Within hybrid DFT (HSE06), GaIn₅ [C2/m] is found to have a volume of 25.4 Å3/atom.

Within DFT (PBEsol), NbPd [Pmma] (on the lattice of VPd) is found to have a mean NN distance of 2.647 Å and a mean distance between the niobium site and the 12 closest atoms of 2.686 Å.